Relaxed structures from a DFT study of Zn on Ga's site at the Ga core of the 30° Shockley partial in GaSb (F-43m)

They can include metastable forms and reference structures, such as a clean host or a free molecule. Learned potentials proposed many of the starting structures, and made any amorphous part.

The defect in the dipole's cell (Ga287Sb288Zn, charge +1), relaxed in r2SCAN:
576
Lattice="23.1983 -21.2788 1.0439 21.9976 21.2788 -0.9209 0 0 17.3492" pbc="T T T"
Sb 13.515 10.188 -0.393
Ga 16.039 11.067 -0.254
Ga 31.076 11.063 -0.313
Sb 18.604 6.64 -0.201
Sb 26.131 6.623 -0.167
Ga 21.114 7.514 -0.168
Ga 28.628 7.501 -0.222
Sb 21.083 10.171 -0.184
Sb 28.593 10.154 -0.23
Ga 23.59 11.048 -0.178
Sb 16.059 13.732 -0.225
Ga 18.58 14.605 -0.154
Ga 26.09 14.588 -0.171
Sb 23.711 3.085 -0.079
Ga 18.672 3.985 -0.127
Ga 26.207 3.968 -0.105
Sb 23.59 13.706 -0.141
Sb 26.12 17.246 -0.091
Sb 18.646 17.266 -0.061
Ga 21.167 18.152 -0.037
Sb 14.018 -0.48 0.149
Ga 23.833 0.43 0.053
Ga 16.462 0.452 0.059
Ga 14.037 -3.143 0.305
Ga 29.071 -3.102 0.262
Sb 34.246 -3.866 0.412
Ga 11.61 -6.827 0.502
Ga 34.194 -6.534 0.522
Sb 11.627 -4.213 0.507
Sb 9.079 -7.582 0.638
Ga 6.608 -3.128 0.768
Zn 36.751 -3.043 0.915
Sb 6.65 -0.45 0.931
Ga 4.214 0.484 1.045
Sb 44.593 -0.458 1.182
Ga 42.111 0.437 1.253
Sb 4.567 3.125 1.304
Ga 7.123 3.995 1.372
Sb 36.951 -0.441 1.457
Sb 7.182 6.655 1.477
Ga 37.32 4.052 1.629
Sb 37.359 6.693 1.67
Ga 9.718 7.508 1.69
Ga 12.257 11.117 1.746
Sb 12.36 3.048 1.829
Sb 34.835 3.218 1.835
Ga 32.365 7.561 1.804
Sb 32.343 10.201 1.828
Ga 14.866 3.98 1.947
Sb 14.81 6.64 1.858
Sb 29.89 6.631 1.937
Sb 17.308 10.182 1.927
Ga 27.341 11.036 1.947
Sb 10.366 -0.673 2.003
Ga 29.956 3.974 2.007
Sb 22.373 6.627 2.01
Ga 17.327 7.521 1.952
Ga 24.876 7.503 2.002
Sb 24.841 10.159 1.987
Ga 19.822 11.058 1.981
Sb 19.835 13.719 2.017
Sb 27.331 13.689 1.978
Ga 22.345 14.598 2.037
Sb 32.545 -0.443 2.134
Sb 19.943 3.093 2.066
Sb 27.469 3.085 2.066
Ga 22.446 3.971 2.077
Sb 22.4 17.258 2.127
Ga 24.905 18.153 2.104
Sb 25.135 -0.454 2.211
Ga 20.098 0.442 2.242
Ga 27.631 0.429 2.168
Ga 22.762 -17.267 2.349
Sb 17.609 -0.448 2.288
Ga 12.734 0.441 2.262
Sb 20.262 -18.172 2.389
Sb 22.836 -14.61 2.435
Ga 25.346 -13.724 2.443
Ga 22.835 -6.641 2.442
Sb 22.772 -3.985 2.371
Ga 17.755 -3.103 2.397
Ga 25.276 -3.108 2.374
Ga 17.852 -13.708 2.502
Sb 17.857 -11.057 2.527
Sb 25.372 -11.065 2.475
Ga 20.356 -10.176 2.478
Ga 27.887 -10.185 2.519
Sb 20.332 -7.521 2.459
Sb 27.88 -7.526 2.493
Ga 15.316 -6.662 2.539
Sb 15.273 -4.006 2.483
Sb 30.352 -3.979 2.477
Ga 32.869 -3.073 2.497
Ga 30.396 -6.639 2.57
Ga 10.337 -3.262 2.613
Sb 32.945 -11.091 2.681
Ga 12.851 -10.223 2.665
Sb 12.836 -7.58 2.694
Sb 35.482 -7.483 2.721
Ga 34.843 0.701 2.656
Ga 7.825 -6.714 2.823
Sb 7.841 -4.07 2.882
Ga 38.014 -6.617 2.982
Sb 38.054 -3.962 3.034
Ga 8.11 0.457 2.991
Ga 40.587 -3.14 3.17
Sb 3.05 -0.457 3.217
Ga 0.575 0.456 3.286
Sb 40.883 -0.478 3.41
Ga 38.414 0.407 3.517
Sb 8.432 3.072 3.526
Sb 38.545 3.094 3.75
Ga 10.999 3.889 3.921
Sb 10.995 6.579 3.89
Ga 36.115 7.558 3.856
Sb 13.516 10.187 3.942
Ga 33.633 4.167 3.995
Sb 33.594 6.776 3.987
Ga 13.514 7.508 4
Ga 31.095 11.053 4.022
Sb 18.597 6.633 4.137
Ga 28.638 7.514 4.111
Sb 28.599 10.166 4.105
Ga 16.038 11.064 4.086
Sb 16.058 13.729 4.114
Sb 16.15 3.093 4.159
Sb 31.215 3.085 4.161
Ga 18.666 3.975 4.214
Ga 26.21 3.967 4.23
Sb 26.142 6.624 4.167
Ga 21.108 7.51 4.17
Sb 21.085 10.169 4.151
Ga 23.592 11.05 4.158
Sb 23.602 13.71 4.193
Ga 18.578 14.599 4.191
Ga 26.106 14.595 4.164
Sb 26.157 17.256 4.242
Ga 31.291 0.401 4.306
Sb 23.716 3.087 4.255
Sb 18.645 17.26 4.293
Ga 21.159 18.152 4.312
Sb 28.815 -0.458 4.391
Sb 21.395 -0.449 4.396
Ga 16.293 0.447 4.427
Ga 23.883 0.434 4.373
Sb 23.999 -18.159 4.513
Ga 26.52 -17.257 4.524
Ga 21.512 -3.103 4.53
Sb 13.791 -0.474 4.543
Ga 19.023 -17.268 4.573
Sb 26.598 -14.601 4.615
Ga 21.588 -13.721 4.612
Sb 21.604 -11.063 4.644
Ga 24.11 -10.181 4.64
Sb 24.092 -7.524 4.621
Ga 19.079 -6.645 4.629
Ga 26.604 -6.65 4.646
Sb 19.019 -3.99 4.563
Sb 26.544 -3.994 4.568
Ga 14.01 -3.125 4.645
Ga 29.053 -3.104 4.607
Sb 19.09 -14.611 4.654
Ga 29.122 -13.72 4.679
Sb 29.16 -11.056 4.702
Ga 16.608 -10.183 4.707
Sb 16.585 -7.532 4.693
Sb 14.122 -11.086 4.801
Ga 31.686 -10.172 4.822
Sb 31.704 -7.497 4.764
Ga 11.548 -6.652 4.848
Sb 34.26 -3.874 4.75
Ga 34.227 -6.557 4.855
Sb 11.523 -3.981 4.859
Sb 9.072 -7.576 4.975
Ga 6.669 -3.142 5.098
Ga 36.847 -3.096 5.225
Sb 6.916 -0.475 5.208
Ga 34.901 0.696 5.173
Ga 4.417 0.456 5.335
Sb 44.511 -0.457 5.554
Ga 42.028 0.448 5.638
Sb 4.595 3.114 5.63
Sb 37.186 -0.471 5.704
Ga 7.138 3.986 5.69
Sb 7.193 6.65 5.802
Ga 37.345 4.062 5.927
Sb 37.368 6.699 6.005
Ga 9.725 7.505 6.02
Sb 34.878 3.192 6.087
Ga 12.258 11.105 6.085
Sb 12.321 3.029 6.186
Sb 14.797 6.623 6.201
Ga 32.357 7.572 6.189
Sb 32.341 10.209 6.188
Ga 14.846 3.956 6.292
Ga 29.946 3.979 6.307
Sb 22.377 6.627 6.344
Sb 29.883 6.636 6.277
Ga 17.319 7.507 6.29
Ga 24.879 7.502 6.334
Sb 17.307 10.169 6.262
Sb 24.841 10.157 6.323
Ga 19.823 11.047 6.317
Ga 27.34 11.031 6.286
Sb 27.326 13.683 6.322
Sb 32.751 -0.384 6.413
Sb 19.948 3.093 6.4
Sb 27.461 3.086 6.407
Ga 22.45 3.971 6.413
Sb 19.844 13.708 6.352
Ga 22.353 14.595 6.369
Ga 24.92 18.158 6.429
Ga 20.125 0.442 6.538
Sb 22.416 17.255 6.456
Sb 17.644 -0.453 6.559
Sb 25.1 -0.457 6.577
Ga 27.582 0.431 6.55
Sb 20.25 -18.165 6.732
Ga 22.755 -17.263 6.691
Sb 22.767 -3.987 6.715
Ga 17.757 -3.107 6.72
Ga 25.27 -3.11 6.717
Sb 22.832 -14.606 6.775
Ga 17.859 -13.705 6.835
Ga 25.342 -13.714 6.783
Sb 25.374 -11.056 6.812
Ga 20.356 -10.175 6.818
Sb 20.329 -7.521 6.803
Sb 27.892 -7.514 6.828
Ga 22.831 -6.642 6.784
Sb 15.276 -4.011 6.802
Sb 30.383 -3.957 6.804
Ga 32.904 -3.024 6.838
Ga 12.568 0.425 6.763
Sb 17.859 -11.055 6.868
Ga 27.892 -10.175 6.859
Ga 15.321 -6.666 6.864
Ga 30.413 -6.623 6.904
Sb 32.946 -11.094 7.017
Ga 12.851 -10.225 6.968
Sb 12.839 -7.584 6.96
Sb 35.474 -7.496 7.072
Ga 10.307 -3.257 7.137
Ga 7.82 -6.725 7.168
Ga 38.005 -6.649 7.325
Sb 7.818 -4.084 7.256
Sb 38.047 -3.984 7.441
Ga 40.587 -3.118 7.511
Sb 3.108 -0.45 7.478
Ga 7.938 0.483 7.496
Ga 0.631 0.459 7.565
Sb 10.29 -0.665 7.75
Sb 40.766 -0.452 7.803
Sb 8.393 3.094 7.883
Ga 38.271 0.475 7.956
Sb 38.511 3.137 8.096
Sb 10.984 6.586 8.232
Ga 36.111 7.563 8.192
Ga 10.977 3.9 8.27
Ga 33.649 4.004 8.306
Sb 33.628 6.662 8.313
Ga 13.509 7.506 8.34
Sb 13.516 10.183 8.281
Sb 28.592 10.154 8.445
Ga 16.042 11.053 8.419
Ga 31.076 11.064 8.363
Sb 16.069 13.718 8.449
Sb 16.169 3.09 8.495
Sb 31.181 3.114 8.487
Ga 18.673 3.982 8.547
Sb 18.605 6.637 8.473
Sb 26.131 6.623 8.508
Ga 21.115 7.511 8.506
Ga 28.627 7.501 8.453
Sb 21.086 10.169 8.49
Ga 23.592 11.046 8.496
Sb 23.593 13.704 8.533
Ga 18.591 14.595 8.521
Ga 26.093 14.588 8.503
Ga 31.413 0.469 8.557
Sb 23.71 3.085 8.596
Ga 26.206 3.969 8.57
Sb 26.123 17.245 8.584
Sb 18.661 17.257 8.616
Ga 21.18 18.153 8.64
Sb 21.341 -0.449 8.747
Sb 28.917 -0.449 8.69
Ga 23.832 0.431 8.727
Ga 16.461 0.451 8.733
Sb 24.012 -18.158 8.841
Ga 26.532 -17.26 8.849
Sb 14.018 -0.48 8.824
Ga 19.016 -17.27 8.919
Sb 26.604 -14.603 8.944
Sb 19.002 -3.986 8.902
Sb 26.559 -3.985 8.901
Ga 21.497 -3.103 8.869
Ga 29.074 -3.1 8.937
Sb 19.083 -14.611 8.994
Ga 21.583 -13.723 8.952
Ga 29.13 -13.73 9.009
Sb 21.607 -11.064 8.982
Sb 29.161 -11.064 9.037
Ga 16.596 -10.186 9.045
Ga 24.113 -10.179 8.979
Sb 16.568 -7.533 9.034
Sb 24.101 -7.522 8.957
Ga 19.063 -6.643 8.969
Ga 26.613 -6.643 8.981
Ga 14.037 -3.144 8.98
Sb 14.098 -11.066 9.139
Sb 31.696 -7.501 9.105
Sb 34.228 -3.879 9.105
Ga 31.685 -10.178 9.159
Ga 11.61 -6.827 9.177
Ga 34.216 -6.565 9.205
Sb 11.627 -4.213 9.182
Sb 9.079 -7.582 9.313
Ga 6.61 -3.128 9.442
Ga 36.775 -3.045 9.601
Sb 6.65 -0.45 9.605
Ga 4.214 0.484 9.72
Sb 44.597 -0.457 9.857
Ga 42.118 0.443 9.93
Sb 4.567 3.125 9.979
Ga 7.123 3.994 10.046
Sb 36.941 -0.402 10.103
Sb 7.181 6.654 10.152
Ga 37.32 4.048 10.305
Sb 37.358 6.688 10.344
Ga 9.718 7.505 10.365
Ga 12.258 11.101 10.424
Sb 12.359 3.047 10.504
Sb 34.836 3.207 10.509
Sb 14.81 6.638 10.534
Ga 32.365 7.56 10.48
Sb 32.343 10.2 10.504
Ga 14.866 3.979 10.622
Sb 29.89 6.63 10.613
Ga 17.329 7.515 10.625
Sb 17.311 10.174 10.601
Ga 27.341 11.036 10.622
Sb 10.366 -0.673 10.678
Sb 19.942 3.093 10.741
Sb 27.467 3.085 10.741
Ga 29.955 3.974 10.683
Sb 22.373 6.626 10.686
Ga 24.876 7.503 10.677
Sb 24.842 10.159 10.662
Ga 19.825 11.053 10.655
Sb 19.84 13.714 10.694
Sb 27.331 13.689 10.654
Ga 22.349 14.596 10.711
Sb 32.525 -0.445 10.808
Ga 27.628 0.431 10.844
Ga 22.445 3.971 10.752
Sb 22.407 17.255 10.803
Ga 24.91 18.153 10.778
Sb 25.133 -0.454 10.885
Ga 12.734 0.44 10.937
Ga 20.098 0.443 10.917
Ga 22.765 -17.265 11.024
Sb 22.77 -3.985 11.044
Ga 25.274 -3.108 11.047
Sb 17.609 -0.447 10.963
Sb 20.263 -18.168 11.064
Sb 22.836 -14.609 11.11
Ga 25.347 -13.723 11.117
Sb 25.372 -11.065 11.149
Sb 20.331 -7.522 11.133
Ga 22.833 -6.641 11.116
Ga 17.754 -3.102 11.071
Ga 17.851 -13.712 11.177
Sb 17.856 -11.06 11.202
Ga 20.354 -10.177 11.152
Ga 27.888 -10.185 11.194
Sb 27.881 -7.526 11.167
Ga 15.315 -6.662 11.214
Ga 30.398 -6.64 11.25
Sb 15.273 -4.006 11.158
Sb 30.357 -3.981 11.15
Ga 32.872 -3.063 11.211
Ga 12.851 -10.222 11.341
Ga 10.337 -3.262 11.288
Sb 32.943 -11.095 11.358
Sb 12.835 -7.579 11.37
Sb 35.477 -7.499 11.411
Ga 34.814 0.694 11.356
Ga 7.825 -6.714 11.498
Sb 7.842 -4.07 11.557
Ga 38.012 -6.656 11.651
Sb 38.063 -3.993 11.743
Ga 8.11 0.457 11.666
Ga 40.61 -3.133 11.836
Sb 3.05 -0.457 11.892
Ga 0.575 0.456 11.964
Sb 40.888 -0.476 12.084
Ga 38.416 0.382 12.213
Sb 8.432 3.072 12.201
Sb 38.54 3.078 12.421
Ga 36.114 7.554 12.53
Ga 10.998 3.888 12.596
Sb 10.995 6.578 12.566
Sb 13.516 10.183 12.622
Ga 33.633 4.159 12.669
Sb 33.594 6.769 12.661
Ga 13.514 7.505 12.676
Ga 31.094 11.054 12.696
Sb 16.15 3.093 12.835
Sb 31.213 3.082 12.836
Sb 18.597 6.633 12.813
Sb 26.142 6.624 12.843
Ga 21.108 7.51 12.846
Ga 28.637 7.514 12.786
Sb 21.084 10.169 12.828
Sb 28.599 10.166 12.78
Ga 23.592 11.05 12.834
Ga 16.039 11.058 12.756
Sb 16.06 13.721 12.79
Ga 26.106 14.595 12.839
Sb 23.715 3.087 12.931
Ga 18.665 3.975 12.889
Ga 26.209 3.967 12.906
Sb 23.602 13.71 12.869
Ga 18.579 14.598 12.863
Sb 26.157 17.256 12.918
Ga 23.883 0.434 13.048
Ga 31.285 0.398 12.99
Sb 18.643 17.258 12.969
Ga 21.157 18.15 12.981
Sb 28.81 -0.46 13.066
Sb 21.395 -0.449 13.071
Ga 16.293 0.447 13.102
Sb 23.999 -18.16 13.188
Ga 26.52 -17.258 13.199
Sb 19.019 -3.99 13.237
Sb 26.54 -3.995 13.238
Ga 21.512 -3.103 13.204
Sb 13.791 -0.474 13.218
Ga 19.02 -17.276 13.25
Sb 19.087 -14.617 13.328
Sb 26.597 -14.602 13.29
Ga 21.585 -13.725 13.287
Sb 21.602 -11.066 13.318
Ga 24.108 -10.183 13.314
Sb 24.09 -7.526 13.294
Ga 26.601 -6.652 13.32
Ga 19.078 -6.645 13.304
Ga 14.01 -3.124 13.321
Ga 29.048 -3.107 13.28
Ga 29.121 -13.721 13.354
Sb 29.159 -11.058 13.377
Ga 16.607 -10.184 13.381
Sb 16.585 -7.533 13.368
Sb 31.702 -7.5 13.443
Sb 34.251 -3.879 13.449
Sb 14.121 -11.089 13.476
Ga 31.685 -10.175 13.5
Ga 11.547 -6.652 13.523
Ga 34.225 -6.563 13.546
Sb 11.523 -3.981 13.535
Sb 9.072 -7.575 13.65
Ga 6.669 -3.142 13.774
Ga 36.836 -3.108 13.935
Sb 6.916 -0.475 13.883
Ga 34.9 0.678 13.872
Ga 4.417 0.456 14.01
Sb 44.507 -0.459 14.23
Ga 42.022 0.442 14.327
Sb 4.595 3.113 14.305
Sb 37.187 -0.481 14.4
Ga 7.137 3.985 14.365
Sb 7.192 6.649 14.477
Ga 37.344 4.053 14.6
Sb 37.367 6.692 14.678
Ga 9.724 7.505 14.695
Sb 34.877 3.184 14.762
Ga 12.255 11.111 14.761
Sb 12.32 3.03 14.861
Sb 14.797 6.624 14.877
Ga 32.358 7.571 14.862
Sb 17.304 10.174 14.939
Sb 32.341 10.208 14.861
Ga 14.846 3.956 14.967
Ga 29.946 3.979 14.983
Sb 22.376 6.627 15.02
Sb 29.883 6.635 14.951
Ga 17.318 7.511 14.965
Ga 24.878 7.502 15.009
Sb 24.84 10.157 14.999
Ga 27.34 11.032 14.961
Ga 19.821 11.051 14.992
Sb 19.839 13.711 15.029
Sb 27.325 13.683 14.998
Ga 22.349 14.596 15.044
Sb 32.743 -0.405 15.091
Sb 19.948 3.094 15.076
Sb 27.461 3.085 15.082
Ga 22.45 3.972 15.088
Sb 22.41 17.256 15.13
Ga 24.916 18.157 15.103
Sb 17.644 -0.452 15.234
Ga 20.125 0.443 15.213
Ga 27.583 0.429 15.229
Sb 25.1 -0.457 15.252
Sb 20.247 -18.169 15.41
Ga 22.752 -17.265 15.367
Sb 22.767 -3.988 15.388
Ga 17.758 -3.107 15.395
Ga 25.271 -3.11 15.39
Ga 12.568 0.425 15.438
Sb 22.83 -14.608 15.45
Ga 17.857 -13.709 15.509
Ga 25.339 -13.716 15.457
Sb 17.858 -11.057 15.542
Sb 25.371 -11.059 15.487
Ga 20.355 -10.176 15.493
Ga 27.888 -10.178 15.534
Sb 20.329 -7.522 15.477
Sb 27.886 -7.518 15.502
Ga 15.322 -6.666 15.538
Ga 22.831 -6.643 15.458
Sb 15.276 -4.011 15.477
Sb 30.368 -3.962 15.473
Ga 32.888 -3.048 15.549
Ga 12.851 -10.226 15.642
Sb 12.839 -7.584 15.634
Ga 30.406 -6.627 15.582
Sb 32.945 -11.095 15.694
Sb 35.476 -7.492 15.757
Ga 7.819 -6.724 15.843
Ga 10.307 -3.257 15.813
Sb 7.817 -4.084 15.931
Ga 38.008 -6.628 15.987
Sb 38.021 -3.986 16.145
Ga 40.552 -3.134 16.174
Sb 3.107 -0.45 16.153
Ga 0.628 0.456 16.24
Ga 7.938 0.483 16.171
Sb 10.29 -0.665 16.425
Sb 40.749 -0.461 16.481
Sb 8.393 3.095 16.558
Ga 38.253 0.476 16.677
Sb 38.514 3.14 16.772
Ga 10.977 3.902 16.945
Sb 10.985 6.587 16.907
Ga 36.113 7.562 16.865
Ga 33.648 4.005 16.981
Sb 33.628 6.663 16.985
Ga 13.508 7.511 17.015
Ga 31.422 0.467 17.239
Sb 16.169 3.09 17.17
Sb 31.183 3.112 17.161
Sb 21.341 -0.449 17.422
Sb 28.922 -0.45 17.366
Sb 24.01 -18.161 17.516
Ga 26.529 -17.262 17.523
Ga 21.499 -3.103 17.543
Ga 19.015 -17.267 17.595
Sb 26.602 -14.606 17.618
Ga 21.584 -13.722 17.627
Sb 24.1 -7.522 17.631
Ga 19.064 -6.643 17.643
Sb 19.004 -3.986 17.577
Sb 26.556 -3.985 17.575
Sb 19.084 -14.609 17.67
Ga 29.127 -13.733 17.684
Sb 21.607 -11.063 17.657
Sb 29.157 -11.068 17.711
Ga 16.596 -10.186 17.719
Ga 24.113 -10.18 17.653
Sb 16.569 -7.532 17.708
Ga 26.612 -6.643 17.656
Sb 14.099 -11.067 17.813
Ga 31.679 -10.18 17.834
Sb 31.691 -7.508 17.777
